methylated a-SiO2 (SiOCH model) with 2.8 Si-CH3 and 1.4 OH per nm², reaction Hacac → acac* + H* (by O-H scission, opening one of the surface's Si-O bonds; Hacac = acetylacetone (enol)), in-plane cell area 1.45 nm², pressure of the gas 10 Pa / transition-state theory on r2SCAN+rVV10 (remark: this method missed its lab check on sticking probabilities; a lower path may exist; one patch of a glass that a learned potential made; the slab may have a lower form; with estimated vibrations) / log10 of the prefactor of the reaction from the adsorbed state in s⁻¹ at 250 °C 12.1 / log10[k(250 °C)/s⁻¹] for the adsorbed precursor state reacting -4.1